- 4H-SiC in P63mc, B on C's site next to Cl on C's site, 4H polytype, charge +1, spin 1/2, on the hexagonal site of C and the quasi-cubic site of C, about Cs symmetry, nucleus: Si with 4 C at 1.88 to 1.91 Å and 1 Si at 2.62 Å, 2.62 Å from the atom with the most spin, mean of 2 alike: PBEsol on HSE06 geometries (remark: the isotropic part lacks core polarization) isotropic HFCC of ²⁹Si -28.6 MHz, axial component b of the ²⁹Si hyperfine tensor (A∥ = a + 2b) -1.23 MHz